Computed values

r2SCAN meta-GGA run on Au1 Ba1 La1 O3 in Cmcm, #63 (remark: elastically unstable) finished: elastic constant (C44) = -7.5 GPa, elastic constant (C55) = 28.5 GPa, elastic constant (C66) = 23.6 GPa
r2SCAN meta-GGA run on Ca1 Ir1 O4 in P2₁, #4 finished: elastic constant (C11) = 212 GPa, elastic constant (C12) = 102 GPa, elastic constant (C13) = 63.4 GPa, elastic constant (C22) = 182 GPa, elastic constant (C23) = 90.1 GPa, elastic constant (C33) = 187 GPa
r2SCAN meta-GGA run on Si3 V3 W2 in Ibam, #72 finished: elastic constant (C11) = 444 GPa, elastic constant (C12) = 160 GPa, elastic constant (C13) = 136 GPa, elastic constant (C22) = 472 GPa, elastic constant (C23) = 136 GPa, elastic constant (C33) = 418 GPa
r2SCAN meta-GGA run on Ca3 Pt1 Si3 in C2/m, #12 finished: elastic constant (C44) = 50.1 GPa, elastic constant (C55) = 40.1 GPa, elastic constant (C66) = 43.2 GPa, elastic constant (C15) = -9.5 GPa, elastic constant (C25) = 0.5 GPa, elastic constant (C35) = 2.6 GPa
r2SCAN+rVV10 run on S2 Sb2 Te1 in R3m, #160 finished: elastic constant (C11) = 91.1 GPa, elastic constant (C12) = 30.9 GPa, elastic constant (C13) = 19.9 GPa, elastic constant (C33) = 39.0 GPa, elastic constant (C44) = 17.6 GPa, elastic constant (C14) = -9.1 GPa
r2SCAN+U run on Ca2AlTiO5 in Cc finished: elastic constant (C46) = -2.5 GPa
r2SCAN meta-GGA run on Ba5 Zn1 in C2/m, #12 finished: elastic constant (C11) = 23.3 GPa, elastic constant (C12) = 3.9 GPa, elastic constant (C13) = 4.4 GPa, elastic constant (C22) = 24.1 GPa, elastic constant (C23) = 4.6 GPa, elastic constant (C33) = 19.3 GPa
r2SCAN+rVV10 run on AgSbTe in C2/m finished: elastic constant (C11) = 42.2 GPa, elastic constant (C12) = 17.0 GPa, elastic constant (C13) = 28.5 GPa, elastic constant (C22) = 90.7 GPa, elastic constant (C23) = 30.0 GPa, elastic constant (C33) = 68.2 GPa
r2SCAN meta-GGA run on Ta3GeN in Cmcm finished: elastic constant (C44) = 73.4 GPa, elastic constant (C55) = 128 GPa, elastic constant (C66) = 150 GPa
r2SCAN meta-GGA run on Ca4 Cu3 Ga1 in Pmm2, #25 finished: elastic constant (C44) = 21.8 GPa, elastic constant (C55) = 24.8 GPa, elastic constant (C66) = 23.8 GPa
r2SCAN meta-GGA run on Ir1 Pt1 Rh1 Ta1 in Pmmm, #47 finished: elastic constant (C44) = 193 GPa, elastic constant (C55) = 203 GPa, elastic constant (C66) = 199 GPa
r2SCAN meta-GGA run on Bi1 O6 Sr3 in P2₁/c, #14 finished: elastic constant (C46) = -0.9 GPa
r2SCAN meta-GGA run on Ag1 Ca1 Sr1 in C2/m, #12 finished: elastic constant (C44) = 16.3 GPa, elastic constant (C55) = 13.9 GPa, elastic constant (C66) = 14.5 GPa, elastic constant (C15) = 0.4 GPa, elastic constant (C25) = 1.2 GPa, elastic constant (C35) = 5.4 GPa
r2SCAN meta-GGA run on Ir1 Sr1 Zn3 in P4/nmm, #129 finished: elastic constant (C11) = 72.6 GPa, elastic constant (C12) = 54.4 GPa, elastic constant (C13) = 57.8 GPa, elastic constant (C33) = 164 GPa, elastic constant (C44) = 19.9 GPa, elastic constant (C66) = 64.8 GPa
r2SCAN+rVV10 run on C8H2Cu2N12O in C2/c finished: elastic constant (C44) = 19.1 GPa, elastic constant (C55) = 20.1 GPa, elastic constant (C66) = 12.4 GPa, elastic constant (C15) = -3.0 GPa, elastic constant (C25) = 7.3 GPa, elastic constant (C35) = 1.2 GPa
r2SCAN+rVV10 run on Sb2 Si1 Sr5 in Pnma, #62 finished: elastic constant (C44) = 28.3 GPa, elastic constant (C55) = 17.8 GPa, elastic constant (C66) = 26.9 GPa
r2SCAN meta-GGA run on Cu3 Sr3 Zn1 in Cmcm, #63 finished: elastic constant (C11) = 69.7 GPa, elastic constant (C12) = 24.3 GPa, elastic constant (C13) = 33.3 GPa, elastic constant (C22) = 58.2 GPa, elastic constant (C23) = 23.2 GPa, elastic constant (C33) = 53.0 GPa
r2SCAN meta-GGA run on Mg1 Pd1 Sn1 in F-43m, #216 finished: elastic constant (C11) = 127 GPa, elastic constant (C12) = 66.9 GPa, elastic constant (C44) = 31.3 GPa
r2SCAN meta-GGA run on Cu3 Ga1 La2 in Fmmm, #69 (remark: elastically unstable) finished: elastic constant (C11) = 66.7 GPa, elastic constant (C12) = 43.4 GPa, elastic constant (C13) = 55.8 GPa, elastic constant (C22) = 96.6 GPa, elastic constant (C23) = 75.9 GPa, elastic constant (C33) = 101 GPa
r2SCAN meta-GGA run on O14 S2 Te2 Yb2 Zn1 in P-1, #2 finished: elastic constant (C44) = 32.8 GPa, elastic constant (C55) = 26.4 GPa, elastic constant (C66) = 30.8 GPa, elastic constant (C14) = -16.1 GPa, elastic constant (C15) = -6.6 GPa, elastic constant (C16) = 3.8 GPa
r2SCAN+rVV10 run on Au1 In1 Te3 Zr1 in P2₁/m, #11 finished: elastic constant (C44) = 23.5 GPa, elastic constant (C55) = 16.5 GPa, elastic constant (C66) = 22.8 GPa, elastic constant (C15) = -2.4 GPa, elastic constant (C25) = 0.6 GPa, elastic constant (C35) = 15.1 GPa
r2SCAN meta-GGA run on Ca2 Ir1 O6 Sr2 in C2, #5 finished: elastic constant (C11) = 209 GPa, elastic constant (C12) = 94.3 GPa, elastic constant (C13) = 63.5 GPa, elastic constant (C22) = 160 GPa, elastic constant (C23) = 82.7 GPa, elastic constant (C33) = 189 GPa
r2SCAN meta-GGA run on ZnGa7Al4 in P-1 finished: elastic constant (C24) = 4.0 GPa, elastic constant (C25) = 3.0 GPa, elastic constant (C26) = -1.8 GPa, elastic constant (C34) = -2.2 GPa, elastic constant (C35) = 0.2 GPa, elastic constant (C36) = 1.0 GPa
r2SCAN meta-GGA run on Al11 La1 Rh1 in C2/m, #12 finished: elastic constant (C11) = 176 GPa, elastic constant (C12) = 62.0 GPa, elastic constant (C13) = 60.6 GPa, elastic constant (C22) = 187 GPa, elastic constant (C23) = 69.9 GPa, elastic constant (C33) = 119 GPa
r2SCAN meta-GGA run on Ba1 K4 O18 V6 in R3c, #161 finished: elastic constant (C11) = 54.1 GPa, elastic constant (C12) = 18.1 GPa, elastic constant (C13) = 16.9 GPa, elastic constant (C33) = 43.1 GPa, elastic constant (C44) = 13.0 GPa, elastic constant (C14) = -1.0 GPa
r2SCAN+rVV10 run on Ag1 In1 Te3 Zn1 in Cm, #8 finished: elastic constant (C44) = 20.2 GPa, elastic constant (C55) = 17.3 GPa, elastic constant (C66) = 11.9 GPa, elastic constant (C15) = -2.0 GPa, elastic constant (C25) = -4.9 GPa, elastic constant (C35) = 6.7 GPa
r2SCAN meta-GGA run on Au1 O4 Sb1 in C2/c, #15 finished: elastic constant (C11) = 87.5 GPa, elastic constant (C12) = 42.8 GPa, elastic constant (C13) = 20.5 GPa, elastic constant (C22) = 41.8 GPa, elastic constant (C23) = 16.5 GPa, elastic constant (C33) = 115 GPa
r2SCAN meta-GGA run on Te1 Zr2 in C2/m, #12 finished: elastic constant (C46) = 1.7 GPa
r2SCAN meta-GGA run on Ga1 Gd1 in Cmcm, #63 finished: elastic constant (C44) = 41.7 GPa, elastic constant (C55) = 68.4 GPa, elastic constant (C66) = 38.0 GPa
r2SCAN meta-GGA run on LiGaS2 in Pna21 finished: elastic constant (C44) = 24.9 GPa, elastic constant (C55) = 19.3 GPa, elastic constant (C66) = 27.1 GPa
r2SCAN+rVV10 run on Ag1 F12 Rh2 in P-1, #2 finished: elastic constant (C11) = 36.5 GPa, elastic constant (C12) = 12.0 GPa, elastic constant (C13) = 18.3 GPa, elastic constant (C22) = 40.4 GPa, elastic constant (C23) = 20.5 GPa, elastic constant (C33) = 43.4 GPa
r2SCAN+rVV10 run on La4 N2 S2 Se1 in C2/m, #12 finished: elastic constant (C11) = 113 GPa, elastic constant (C12) = 48.9 GPa, elastic constant (C13) = 42.9 GPa, elastic constant (C22) = 130 GPa, elastic constant (C23) = 22.4 GPa, elastic constant (C33) = 37.0 GPa